DFT results

Calculations on LaPaS4 in R-3m with r2SCANh yield a calculated least direct gap of 2.66 eV, a calculated band gap with spin-orbit coupling of 2.33 eV, a density of 5.70 g/cm³ and an energy above competing phases of -39 meV/atom.
With HSE06, we obtain for Rb2CdO2 in Pbcn a calculated least direct gap of 2.76 eV and a calculated band gap with spin-orbit coupling of 2.75 eV.
With HSE06, we obtain for orthorhombic cadmium tellurate (CdTeO4) in Pbcn, orthorhombic a calculated least direct gap of 2.96 eV.
With HSE06, we obtain for trigonal Mg2Ga2S5 in P-3m1, trigonal a calculated least direct gap of 2.29 eV.
Calculations on monoclinic AgCdAlTe3 in Cm, monoclinic with HSE06 yield a calculated least direct gap of 1.30 eV, a calculated band gap with spin-orbit coupling of 1.17 eV, a density of 5.39 g/cm³ and an energy above competing phases of 21 meV/atom.
Calculations on triclinic Ag2CrF8 in P-1, triclinic with HSE06 yield a calculated least direct gap of 1.94 eV.
Calculations on monoclinic mercury tungstate (HgWO4) in P2/c, monoclinic with HSE06 yield a calculated least direct gap of 3.70 eV.
Calculations on cubic Zr3Ni3Sb4 in I-43d, cubic with PBEsol yield a calculated least direct gap of 0.72 eV.
Calculations on MgZr4O9 in P4/n with HSE06 yield a calculated least direct gap of 5.46 eV, a calculated band gap with spin-orbit coupling of 5.39 eV, a density of 5.58 g/cm³ and an energy above competing phases of 181 meV/atom.
Calculations on triclinic NbTe4Br in P-1, triclinic with HSE06 yield a calculated least direct gap of 1.14 eV, a density of 5.48 g/cm³ and an energy above competing phases of 22 meV/atom.
With r2SCAN+rVV10, we obtain for stannite-type copper magnesium tin sulfide a calculated least direct gap of 0.63 eV. Experimentally, Cu2MgSnS4 (I-42m) has a band gap of 1.6 eV.
Calculations on monoclinic Cu2Ga2Se3S in C2, monoclinic with HSE06 yield a calculated least direct gap of 1.60 eV and a calculated band gap with spin-orbit coupling of 1.56 eV. In experiments on CuGaS0.5Se1.5 (alloy, I-42d), the optical gap is 1.67 eV (absorption).
Calculations on phoenicochroite (basic lead chromate) with HSE06 yield a calculated least direct gap of 3.01 eV.
Calculations on Ga2Te3 in Cc with HSE06 yield a calculated least direct gap of 1.58 eV.
With HSEsol, we obtain for orthorhombic ScInTe3 in Cmc21, orthorhombic a calculated least direct gap of 1.29 eV, a calculated band gap with spin-orbit coupling of 0.84 eV, a density of 5.52 g/cm³ and an energy above competing phases of 16 meV/atom.
With HSE06, we obtain for trigonal K2AgRhI6 in P-3m1, trigonal a calculated least direct gap of 1.76 eV and a calculated band gap with spin-orbit coupling of 1.57 eV.